First-principles data

CuFe [P-6m2] (-3% (10-10) biaxial strain, out-of-plane dimension fixed) was studied in MACE-MPA-0 (machine-learned potential), where its total energy per atom referenced to zero strain equals 21.89 meV per atom and its average in-plane stress (tensile positive) equals -10.71 GPa. Sb2Se2Te [R3m] (biaxial ε∥ = +2%, (0001) plane) was studied in PBE+D3(BJ), where its relative change in the (0001) interplanar spacing equals -2.185 %. Within rev-vdW-DF2, In2B3P5 [Fmm2] (under 0.5 GPa pressure) is found to have an electronic DOS in a window of about ±0.2 eV centered on the Fermi energy of 0.080 states/eV per atom. PtCo2Pd5 [Pm] was studied in EAM (force field), where its G_VRH equals 63.44 GPa and its VRH Young's modulus equals 172.7 GPa. Within PBEsol, Zn6O4SeS [P-3m1] is found to have a volume per atom of 12.0 Å³/atom. Ni4In3Al3 [P2/m] was studied in MACE-MPA-0 (machine-learned potential), where its volume per atom equals 16.0 Å³/atom. NbMoS4 [P-6m2] (uniaxial strain ∥ [11-20]: +1.5%, transverse dimensions constant) was studied in rev-vdW-DF2, where its electronic DOS in a window of about ±0.2 eV centered on the Fermi energy equals 0.451 states/eV per atom, its total energy per atom referenced to zero strain equals 2.607 meV per atom and its uniaxial tensile stress (negative in compression) equals 2.818 GPa. In2AlP3 [P-3m1] (P3m1 configuration, 17% heteroatomic pairs) was studied in LDA (remark: doubtful: it includes the strain energy of another functional's geometry), where its E_rel (reference: P-3m1 ordering, 33% unlike pairs) equals 4.285 meV per atom.